{"formula": "defect chalcopyrite CdGa2Se4", "xc": "r2SCAN+rVV10 shifted to the HSE06 gap", "refractive index at long wavelengths": 2.57, "electronic permittivity": 6.59, "refractive index at 589 nm": 2.78, "birefringence at long wavelengths": 0.012, "birefringence at 589 nm": 0.015, "onset of direct absorption at 1 per μm [eV]": 2.48, "experimental value": "electronic permittivity 6.2 (along c)"}
{"formula": "Mg2Cu2SbAs", "sg": "Pm", "case": "121Sb Mössbauer spectrum", "xc": "DFT (r2SCAN)", "mean isomer shift against InSb [mm/s]": 1.82}